Computed values

[B2GP-PLYP-D3(BJ)//ωB97X-D3(BJ)] gaseous TaCl(NH2)⁻, triplet, anion of: amidochlorotantalum (remark: the singlet is spin-contaminated, so the true gap is probably about twice this; a ground state's spin is unsure): electronic energy of the singlet relative to the triplet = 0.20 eV
[ωB97M-V//ωB97X-D3(BJ)] gaseous MoF2(NH2)⁻, triplet, anion of: amidodifluoromolybdenum (remark: the singlet is spin-contaminated, so the true gap is probably about twice this; a ground state's spin is unsure): electronic energy of the singlet relative to the triplet = 0.32 eV
[ωB97M-V//ωB97X-D3(BJ)] gaseous TiCl2(OEt)⁻, triplet, anion of: dichloro(ethoxo)titanium (remark: the singlet is spin-contaminated, so the true gap may differ much): electronic energy of the singlet relative to the triplet = 0.20 eV
[ωB97M-V//ωB97X-D3(BJ)] gaseous IrCp(N2), name: (cyclopentadienyl)(dinitrogen)iridium (remark: the singlet is spin-contaminated, so the true gap is probably about twice this): electronic energy of the singlet relative to the triplet = 0.18 eV
[ωB97M-V//ωB97X-D3(BJ)] gaseous Mo(iPrCp)2, name: bis(isopropylcyclopentadienyl)molybdenum (remark: the singlet is spin-contaminated, so the true gap is probably about twice this): electronic energy of the singlet relative to the triplet = 0.23 eV
[B2GP-PLYP-D3(BJ)//ωB97X-D3(BJ)] gaseous RhCl(NH2)⁺, triplet, cation of: amidochlororhodium (remark: the singlet is spin-contaminated, so the true gap is probably about twice this): electronic energy of the singlet relative to the triplet = 0.17 eV
[r2SCAN-D4//ωB97X-D3(BJ)] gaseous OsH3⁻, triplet, anion of: osmium trihydride (remark: a ground state's spin is unsure): electronic energy of the singlet relative to the triplet = -0.03 eV, electronic energy of the quintet relative to the triplet = 0.31 eV
[ωB97M-V//ωB97X-D3(BJ)] gaseous MoO(NMe2)⁻, triplet, anion of: (dimethylamido)oxomolybdenum (remark: the singlet is spin-contaminated, so the true gap is probably about twice this): electronic energy of the singlet relative to the triplet = 0.36 eV
[PBE0-D3(BJ)//ωB97X-D3(BJ)] gaseous V(NH2)2⁺, triplet, cation of: diamidovanadium (remark: the singlet is spin-contaminated, so the true gap is probably about twice this): electronic energy of the singlet relative to the triplet = 0.51 eV
[r2SCAN-D4//ωB97X-D3(BJ)] gaseous TiCl(NMe2), name: chloro(dimethylamido)titanium (remark: the singlet is spin-contaminated, so the true gap is probably about twice this): electronic energy of the singlet relative to the triplet = 0.39 eV
[r2SCAN-D4//ωB97X-D3(BJ)] gaseous MnO2F, name: fluorodioxomanganese (remark: the singlet is spin-contaminated, so the true gap is probably about twice this; a ground state's spin is unsure): electronic energy of the singlet relative to the triplet = 0.22 eV
[B2GP-PLYP-D3(BJ)//ωB97X-D3(BJ)] gaseous IrMeF3⁻, triplet, anion of: trifluoro(methyl)iridium (remark: the singlet is spin-contaminated, so the true gap is probably about twice this): electronic energy of the singlet relative to the triplet = 0.41 eV
[B2GP-PLYP-D3(BJ)//ωB97X-D3(BJ)] gaseous WHF4⁻, triplet, anion of: tetrafluorohydridotungsten (remark: the singlet is spin-contaminated, so the true gap is probably about twice this): electronic energy of the singlet relative to the triplet = 0.39 eV
[B2GP-PLYP-D3(BJ)//ωB97X-D3(BJ)] gaseous ReI4⁺, triplet, cation of: rhenium tetraiodide (remark: the singlet is spin-contaminated, so the true gap is probably about twice this): electronic energy of the singlet relative to the triplet = 0.18 eV
[ωB97M-V//ωB97X-D3(BJ)] gaseous IrF2⁻, triplet, anion of: iridium difluoride (remark: the singlet is spin-contaminated, so the true gap is probably about twice this): electronic energy of the singlet relative to the triplet = 0.41 eV
[PBE0-D3(BJ)//ωB97X-D3(BJ)] gaseous Al(AsH3)⁻, triplet, anion of: (arsine)aluminium (remark: the singlet is spin-contaminated, so the true gap is probably about twice this): electronic energy of the singlet relative to the triplet = 0.14 eV
[r2SCAN-D4//ωB97X-D3(BJ)] gaseous MoCl2(NCMe), name: (acetonitrile)dichloromolybdenum (remark: the singlet is spin-contaminated, so the true gap is probably about twice this): electronic energy of the singlet relative to the triplet = 0.25 eV
[r2SCAN-D4//ωB97X-D3(BJ)] gaseous TiBr2, name: titanium dibromide (remark: the singlet is spin-contaminated, so the true gap is probably about twice this): electronic energy of the singlet relative to the triplet = 0.47 eV
[ωB97M-V//ωB97X-D3(BJ)] gaseous Ta(NMe2), name: (dimethylamido)tantalum (remark: the singlet is spin-contaminated, so the true gap is probably about twice this): electronic energy of the singlet relative to the triplet = 0.32 eV
[ωB97M-V//ωB97X-D3(BJ)] gaseous SO, name: sulfur monoxide (remark: the singlet is spin-contaminated, so the true gap is probably about twice this): electronic energy of the singlet relative to the triplet = 0.36 eV
[ωB97M-V//ωB97X-D3(BJ)] gaseous RuMeCl2⁺, triplet, cation of: dichloro(methyl)ruthenium (remark: the singlet is spin-contaminated, so the true gap is probably about twice this; a ground state's spin is unsure): electronic energy of the singlet relative to the triplet = 0.31 eV
[PBE0-D3(BJ)//ωB97X-D3(BJ)] gaseous Ni(MeCp)⁺, triplet, cation of: (methylcyclopentadienyl)nickel (remark: the singlet is spin-contaminated, so the true gap is probably about twice this; a ground state's spin is unsure): electronic energy of the singlet relative to the triplet = 0.34 eV
[r2SCAN-D4//ωB97X-D3(BJ)] gaseous WHF2⁺, triplet, cation of: difluorohydridotungsten (remark: the singlet is spin-contaminated, so the true gap is probably about twice this): electronic energy of the singlet relative to the triplet = 0.25 eV
[B2GP-PLYP-D3(BJ)//ωB97X-D3(BJ)] gaseous Ta(O)H, name: hydridooxotantalum (remark: the singlet is spin-contaminated, so the true gap may differ much; a ground state's spin is unsure): electronic energy of the singlet relative to the triplet = 0.04 eV
[PBE0-D3(BJ)//ωB97X-D3(BJ)] gaseous TaMeCl⁻, triplet, anion of: chloro(methyl)tantalum (remark: the singlet is spin-contaminated, so the true gap is probably about twice this; a ground state's spin is unsure): electronic energy of the singlet relative to the triplet = 0.22 eV
[ωB97M-V//ωB97X-D3(BJ)] gaseous TaBr, name: tantalum monobromide (remark: the singlet is spin-contaminated, so the true gap is probably about twice this; a ground state's spin is unsure): electronic energy of the singlet relative to the triplet = 0.32 eV
[B2GP-PLYP-D3(BJ)//ωB97X-D3(BJ)] gaseous Ni(OMe)2, name: dimethoxonickel (remark: the singlet is spin-contaminated, so the true gap is probably about twice this): electronic energy of the singlet relative to the triplet = 0.58 eV
[ωB97M-V//ωB97X-D3(BJ)] gaseous SH⁺, triplet, cation of: sulfanyl radical (remark: the singlet is spin-contaminated, so the true gap is probably about twice this): electronic energy of the singlet relative to the triplet = 0.54 eV
[PBE0-D3(BJ)//ωB97X-D3(BJ)] gaseous V(O)Me2⁻, triplet, anion of: dimethyloxovanadium (remark: the singlet is spin-contaminated, so the true gap is probably about twice this): electronic energy of the singlet relative to the triplet = 0.33 eV
[PBE0-D3(BJ)//ωB97X-D3(BJ)] gaseous MoCl4I⁻, triplet, anion of: tetrachloroiodomolybdenum (remark: the singlet is spin-contaminated, so the true gap is probably about twice this): electronic energy of the singlet relative to the triplet = 0.35 eV
[r2SCAN-D4//ωB97X-D3(BJ)] gaseous PdO, name: palladium monoxide (remark: the singlet is spin-contaminated, so the true gap is probably about twice this): electronic energy of the singlet relative to the triplet = 0.14 eV
[B2GP-PLYP-D3(BJ)//ωB97X-D3(BJ)] gaseous TiF(NH2), name: amidofluorotitanium (remark: the singlet is spin-contaminated, so the true gap is probably about twice this): electronic energy of the singlet relative to the triplet = 0.39 eV